First-principles data

| crystal | symmetry | system | method | DOS near EF (about ±0.4 eV) [states/eV per atom] |
|---|---|---|---|---|
| Sc2WRh9 | #123 | Mo at the W position, 1/4 substitution | DFT-LDA | 0.905 |
| L12 Pt3In | #221 | - | r2SCAN+rVV10+SOC | 0.654 |
| Nb10Mo | C2/m | neutral O interstitial, 33-atom cell | HSE03 | 0.980 |
| NbMo3S2Se6 | #187 | As at the Se position (site 3 of 3), 1/18 substitution | r²SCAN | 0.319 |